Calculated properties

Task: estimate the optB88-vdW//r²SCAN+rVV10 result for the reaction RuCp2 → C10H9Ru* + H* (by C-H scission, with the H going to the surface's N; RuCp2 = bis(cyclopentadienyl)ruthenium) at a full inhibitor layer of bis(dimethylamino)dimethylsilane (bound by SiMe2(NMe2)2 → SiC4H12N* + C2H6N*; 1.1 per nm²) on clean TiN(100) surface (1.78 nm² cell) (remark: not checked against measurements; its electronic state is in doubt).
Answer: ΔE‡ (from the adsorbed state) 1.64 eV

Task: estimate the DD-PBE0 result for O-vacancy defect in an a-In-Zn-O film composition of In:Zn = 1:5 (atomic) (150-atom sample no. 2, Fermi level at the conduction band minimum, against ½O2) (remark: a learned potential made the glass; not checked against measurements; a lower path may be missing).
Answer: sum of the lowest formation energy and the long-range migration barrier, charge +2 3.84 eV

Q: What does HSE06 on r²SCAN geometries give for ZnO (P63mc) with Si on 6.25% of the Zn sites (2.6×10²¹ cm⁻³) (periodic array of neutral dopants, at the undoped r2SCAN lattice, no spin-orbit coupling) (remark: not checked against measurements)?
A: The electron–dopant scattering potential (rms matrix element × cell volume) for states 0.60 Å⁻¹ apart and 1.05 eV from the band edge is 86 eV Å³.

Task: estimate the rev-vdW-DF2 result for CHCHCHCC* → CCHCHCC* + H* on Ru(10$\bar{1}$1).
Answer: length of the breaking C-H bond in the transition state 1.54 Å, ν$_{imag}$ of the transition state (magnitude, slab frozen) 892 cm⁻¹, q$_{Bader}$(ads) at the TS -1.17 e and ZPVE correction to the forward barrier height -0.16 eV

Task: estimate the PBE0-D3(BJ)//ωB97X-D3(BJ) result for the gas-phase reaction IrF$_6$ + N$_2$H$_4$ → Ir(NH$_2$NH)F$_5$ + HF (remark: the same calculation in ωB97M-V missed its lab check on activation energies; spin-contaminated; one step's saddle wasn't found in DFT; strong spin-orbit coupling is left out).
Answer: transition-state enthalpy at 298 K (relative to the separated reactants, doublet path, step 1 of 2) -95.1 kJ/mol

Q: What does ωB97M-V//ωB97X-D3(BJ) give for the gas-phase dissociation GaCl3(PMe3)⁺ → GaCl3 + PMe3⁺ (remark: not checked against measurements)?
A: The dissociation energy at 0 K is 0.20 eV.

Task: estimate the r²SCAN with semicore states result for an In atom (bonded to 6 O at 2.07 to 2.62 Å) in amorphous oxide with a metal composition of In:Ga:Zn = 2:2:1 (defect-free, quenched sample 4) (remark: such values missed their lab check, which had only other elements; a learned potential made the glass).
Answer: ¹¹⁵In NMR quadrupolar coupling parameter C_Q 220 MHz

Q: What does r²SCAN ΔSCF give for an O atom (of a hydroxyl; neighbours Ga at 1.95 Å (which has 3 O), In at 2.14 Å (6 O); H at 1.008 Å; 1.01 Å from the defect) at interstitial H (charge -1; as a hydroxyl; nearest metals Ga at 2.4 Å, In at 2.5 Å, Ga at 2.8 Å, Ga at 2.9 Å and In at 3.0 Å) in amorphous In-Ga-Zn oxide (In:Ga:Zn = 1:2:1) (remark: a learned potential made the glass; it may ionize in a larger cell; metals trap two of the electrons, and in HSE06 such forms are almost never as stable as charge +1; includes a lasting rearrangement of the glass; without the cell's charged background, about 0.2 eV higher per unit of positive charge)?
A: The oxygen 1s core-level binding energy minus its mean value in the film without defects is 0.71 eV.

Q: What does harmonic transition-state theory on rev-vdW-DF2 give for scission of surface-bound CCCHCHCC into surface-bound CCHCHCC and a carbon adatom on Mo(111) (remark: this method missed its lab check on barriers)?
A: The log10 k$_f$(200 °C) in s⁻¹ is 1.2, the log10 k$_f$(300 °C) in s⁻¹ is 3.3, the log10 k$_f$(400 °C) in s⁻¹ is 4.8 and the 300 °C reverse rate constant per site at unit coverages, log10(k/s⁻¹) is 8.5.

Q: What does DD-r²SCAN give for Si-site Re (ReSi) in alpha-quartz SiO$_2$ (No. 154) (net spin 1 μB at charge 0 and 2 μB at charge -1, in a metastable form at charge -1) (remark: a lower electronic state was found; such values missed their lab check)?
A: The PL band width W(0 K) for electron capture by the 0 state is 0.67 eV and the emission FWHM at 0 K for hole capture in charge state -1 is 0.63 eV.

Task: estimate the r2SCAN result for Zn-site Si (SiZn) in ZnInGaO$_4$ (No. 160) (ordered model, charge +2).
Answer: on-site force constant of Si along the softest direction 34.8 eV/Å², on-site IFC of Si (intermediate axis) 39.7 eV/Å² and maximum principal value of the onsite force-constant tensor Φ$_{ii}$ of the silicon atom 39.7 eV/Å²

Q: What does r²SCAN+rVV10 give for a surface O atom (bonded to 3 Ge; 3.1 Å below the surface's top heavy atom; one of 6 alike) of fluorinated rutile GeO$_2$(110) slab with 5.6 singly coordinated and 5.6 bridge-bonded F atoms per nm² of surface?
A: The O-Ge bond length (min) is 1.84 Å and the longest O–Ge bond length is 1.93 Å.

Task: estimate the r²SCAN ΔSCF result for an O atom (bonded to 1 Si at 1.66 Å and 2 Hf at 2.23 to 2.27 Å; bonded to the added Si; 2.0 Å into the amorphous HfO2 from the electrode's outer plane) at Si on Ti's site (0.9 Å outside the electrode's outer plane) in a stack of amorphous HfO2 between TiN(001) electrodes with 5.2 more O per nm² (remark: atoms' shifts narrowly missed their lab check; one small model of the interface; the stack has a lower, rebuilt form; includes a wider rearrangement of the stack; atoms move off their sites; the shift's zero is unsure by a few tenths of an eV).
Answer: O 1s binding energy minus its average over sites 3 to 5.5 Å from the metal in amorphous HfO$_2$ without the defect 0.58 eV

Q: What does rev-vdW-DF2//r²SCAN+rVV10 give for the reaction O-H* + Mo(NMe2)4 → O-Mo(NMe2)3* + HNMe2 (Mo(NMe2)4 = tetrakis(dimethylamido)molybdenum) on amorphous TiO$_2$ surface with an OH density of 4.1 nm⁻² (1.46 nm² cell) (remark: not checked against measurements; one patch of a glass that a learned potential made)?
A: The reaction energy with the products still adsorbed, referenced to the separated reactants is -2.43 eV, the energy of the separated products relative to the separated reactants is -1.59 eV and the by-product desorption energy is 0.84 eV.

Q: What does PBE0-D3(BJ)//ωB97X-D3(BJ) give for the gas-phase dissociative electron attachment e⁻ + MoOCl(NEtMe) → MoO(NEtMe) + Cl⁻ (remark: not checked against measurements; a ground state's spin is unsure)?
A: The thermodynamic threshold energy at 0 K is 0.89 eV.

Q: What does r2SCAN give for the recoil ejection of O from the surface of bare rutile SnO2(110) (kick along the outward normal to the O atom, which has 2 O-Sn bonds to the surface and is outermost, 1.29 nm² cell at 0 K)?
A: The mean length of its O-Sn bonds to the surface (before the kick) is 1.98 Å, the net atomic charge from Bader analysis of the O atom about to be kicked is -1.19 e and the average Bader charge on the bonded Sn neighbours prior to recoil is 2.51 e.

Q: What does HSE06 (relaxed in HSE06) give for (O$_2$)_i in a-InGaO (In:Ga = 3:1) (at a site beside a void where it rests at charge 0 as a triplet O2 molecule, with O bonded to no metal, and O bonded to no metal) (remark: a learned potential made the glass; not checked against measurements, and a related check on crystals missed; one site in one model)?
A: The charge-state transition level (-2/0) under the CBM is 0.33 eV, the charge-state transition level (-1/0) under the CBM is 0.21 eV and the charge-state transition level (-2/-1) under the CBM is 0.45 eV.

Q: What does r²SCAN+rVV10 give for Pca2₁ HfO$_2$ with 6.25% Ce on the cation sites ((001) film at -3% biaxial strain, one quasi-random Hf30Ce2O64 cell, uniform polarization reversal with oxygen crossing the cation planes, through Pbcm) (remark: not checked against measurements)?
A: The ferroelectric switching energy barrier is 118.9 meV per formula unit, the E$_{reversed}$ − E$_{initial}$ (dopants fixed in place) is -0.2 meV per formula unit and the spontaneous polarisation along c, taken as half the switched charge is 68.2 μC/cm².

Task: estimate the r²SCAN+rVV10 result for Hf$_{0.5}$Zr$_{0.5}$O$_2$ in the polar orthorhombic Pca2_1 structure with Y replacing 3.12% and Ga replacing 3.12% of the cations, charge-balanced by vacancies on 1.56% of the O sites (stress-free, one quasi-random Hf15Zr15YGaO63 cell).
Answer: tr(ε^S)/3 (static, relative) 23.7, static dielectric constant for E ∥ a (long axis), clamped cell 20.3, b-axis static k value at fixed strain 24.6 and static dielectric constant along the polar c axis at fixed strain 26.2

Task: estimate the RPBE result for the Σ39 (752)[-111] symmetric tilt grain boundary in CsCl-type RuAl (remark: not checked against measurements).
Answer: W$_{sep}$ 3.09 J/m²

Q: What does HSE06 ΔSCF on r²SCAN+rVV10 geometries give for a P atom (bonded to 3 C) of gaseous triethylphosphine (PEt3) (isolated molecule)?
A: The phosphorus 2p3/2 ionisation energy referred to the vacuum level and calibrated against one measured line is 135.38 eV and the ΔBE(P 2p3/2) vs. gas-phase PH$_3$ (reference P bonded to 3 H) is -1.66 eV.

Q: What does ωB97M-V without VV10//ωB97X-D3(BJ) give for gaseous AlMe3(NH3) (name: amminetrimethylaluminium)?
A: The dipole moment μ is 4.84 D.

Q: What does LDA on r²SCAN+rVV10 geometries give for a freestanding GaN thin film with (11$\bar{2}$0) orientation and 16 cation layers derived from the wurtzite structure (P63mc) (bare) (remark: not checked against measurements)?
A: The E$_{surf}$ (mean of both faces) is 2.0 J/m², the E − E$_{bulk}$(wurtzite, P63mc) is 227.4 meV per cation and the size of the vacuum-level shift from one face to the other is 0.00 eV.

Q: What does LDA give for Pca2₁ Hf$_{0.5}$Zr$_{0.5}$O$_2$ with 6.25% Ge on the cation sites ((001) film at +2% biaxial strain, one quasi-random Hf15Zr15Ge2O64 cell, single domain, axis 1 the long one and 3 along the polarization as counted from fluorite) (remark: not checked against measurements)?
A: The piezoelectric coefficient e$_{33}$ is -2.24 C m⁻², the piezoelectric coefficient e$_{31}$ is -2.74 C m⁻², the piezoelectric coefficient e$_{32}$ is -1.84 C m⁻², the piezoelectric coefficient e$_{15}$ is -0.56 C m⁻² and the piezoelectric coefficient e$_{24}$ is 0.72 C m⁻².